Computed values

Compound	Theory	Shortest distance across [Å]	Interface dipole [eV]
Cu<sub>6</sub>Sn<sub>5</sub> (110) on SrCl<sub>2</sub> (111), lattice match 2	r2SCAN+rVV10	2.30	0.635
CrSb (10-11) on K<sub>2</sub>PtS<sub>2</sub> (011)	r2SCAN+rVV10	2.41	1.92
Zr<sub>3</sub>AlN (001) on Bi<sub>2</sub>Te<sub>2</sub>Se (0001)	r2SCAN+rVV10	2.80	-0.833
CuAl<sub>2</sub> (101) on MoSe<sub>2</sub> (0001)	r2SCAN+rVV10	2.55	0.154